- monoclinic ordered GeS<sub>0.25</sub>Se<sub>0.5</sub>Te<sub>0.25</sub> (Cm): PET-OMat-S (machine-learned potential) shear modulus (Hill average) 18.56 GPa, Young's modulus (Hill average) 46.67 GPa, Poisson's ratio (Hill average) 0.257, longitudinal speed of sound in a polycrystal 3.320 km/s, transverse speed of sound in a polycrystal 1.898 km/s, elastic Debye temperature 216.2 K
- orthorhombic ordered Hf<sub>0.5</sub>Ti<sub>0.5</sub>N (Pmmn): MACE-MPA-0 (machine-learned potential) shear modulus (Hill average) 163.4 GPa, Young's modulus (Hill average) 409.0 GPa, Poisson's ratio (Hill average) 0.251, longitudinal speed of sound in a polycrystal 7.027 km/s, transverse speed of sound in a polycrystal 4.050 km/s, elastic Debye temperature 609.5 K
- trigonal Ba<sub>2</sub>SrTi<sub>3</sub>O<sub>9</sub> (P-3m1): PBEsol shear modulus (Hill average) 116.0 GPa, Young's modulus (Hill average) 287.1 GPa, elastic constant C11 341.2 GPa, elastic constant C12 105.2 GPa, elastic constant C13 100.5 GPa
- LaZrTaO6 (P312): PET-OMat-S (machine-learned potential) shear modulus (Hill average) 53.71 GPa, Young's modulus (Hill average) 141.9 GPa, elastic constant C11 256.4 GPa, elastic constant C12 129.5 GPa, elastic constant C13 87.31 GPa, elastic constant C33 143.8 GPa
- orthorhombic NaAs (P2<sub>1</sub>2<sub>1</sub>2<sub>1</sub>): PBEsol shear modulus (Hill average) 9.71 GPa, Young's modulus (Hill average) 25.77 GPa, Poisson's ratio (Hill average) 0.328, longitudinal speed of sound in a polycrystal 3.334 km/s, transverse speed of sound in a polycrystal 1.688 km/s
- trigonal Hg<sub>3</sub>SeTe<sub>2</sub> (P3m1): PBEsol+D3 (remark: doubtful) shear modulus (Hill average) 11.06 GPa, Young's modulus (Hill average) 30.98 GPa, elastic constant C11 71.88 GPa, elastic constant C33 74.37 GPa, elastic constant C44 9.84 GPa, transverse speed of sound in a polycrystal 1.167 km/s
- rhombohedral In<sub>7</sub>PAs<sub>6</sub> (R3): GFN1-xTB (tight binding) shear modulus (Hill average) 13.58 GPa, Young's modulus (Hill average) 37.62 GPa, elastic constant C11 75.77 GPa, elastic constant C12 45.58 GPa, elastic constant C13 42.32 GPa, elastic constant C33 78.92 GPa
- monoclinic ordered AlP<sub>0.25</sub>As<sub>0.5</sub>Sb<sub>0.25</sub> (Cm): PET-MAD-S 1.6+D3(BJ) (machine-learned potential) shear modulus (Hill average) 37.59 GPa, Young's modulus (Hill average) 94.90 GPa, Poisson's ratio (Hill average) 0.263, Vickers hardness (empirical estimate) 5.675 GPa, longitudinal speed of sound in a polycrystal 5.670 km/s, transverse speed of sound in a polycrystal 3.218 km/s
- Ta3Co3Ge2Si (P-6): SevenNet-l3i5 (machine-learned potential) shear modulus (Hill average) 53.31 GPa, Young's modulus (Hill average) 146.0 GPa, elastic constant C11 241.7 GPa, elastic constant C12 149.1 GPa, elastic constant C13 166.2 GPa, elastic constant C33 235.4 GPa
- tetragonal LiAgSnSb<sub>2</sub> (P-4m2): PET-OMat-S (machine-learned potential) shear modulus (Hill average) 12.84 GPa, Young's modulus (Hill average) 34.62 GPa, elastic constant C11 59.85 GPa, elastic constant C12 34.77 GPa, elastic constant C13 30.83 GPa, elastic constant C33 39.78 GPa
- rhombohedral PbCdSSe (R3m): SevenNet-l3i5 (machine-learned potential) shear modulus (Hill average) 18.70 GPa, Young's modulus (Hill average) 49.52 GPa, elastic constant C11 75.20 GPa, elastic constant C12 41.10 GPa, elastic constant C13 32.04 GPa, elastic constant C33 64.66 GPa
- Mn3Co3Ni2N2 (P4mm): PET-OMat-S (machine-learned potential) shear modulus (Hill average) 66.05 GPa, Young's modulus (Hill average) 171.9 GPa, energy relative to the P-4m2 order 6.806 meV/atom
- Mg4Zn3O7 (R-3m): SevenNet-0 (machine-learned potential) shear modulus (Hill average) 69.54 GPa, Young's modulus (Hill average) 181.1 GPa, elastic constant C11 261.0 GPa, elastic constant C12 102.2 GPa, elastic constant C13 92.36 GPa, elastic constant C33 274.9 GPa
- rhombohedral ordered In<sub>0.2</sub>Sc<sub>0.8</sub>N (R-3m): PET-OMAD-S (machine-learned potential) shear modulus (Hill average) 129.5 GPa, Young's modulus (Hill average) 318.6 GPa, elastic constant C11 395.7 GPa, elastic constant C12 106.0 GPa, elastic constant C13 97.73 GPa, elastic constant C33 378.8 GPa
- rhombohedral CrFe<sub>3</sub>Si<sub>4</sub> (R3): PET-OMat-S (machine-learned potential) shear modulus (Hill average) 125.5 GPa, Young's modulus (Hill average) 309.6 GPa, elastic constant C11 373.3 GPa, elastic constant C12 110.4 GPa, elastic constant C13 101.4 GPa, elastic constant C33 367.6 GPa
- Ga5AlN6 (R3): PET-OMat-S (machine-learned potential) shear modulus (Hill average) 114.6 GPa, Young's modulus (Hill average) 281.1 GPa, elastic constant C11 337.6 GPa, elastic constant C12 104.6 GPa, elastic constant C13 73.72 GPa, elastic constant C33 364.3 GPa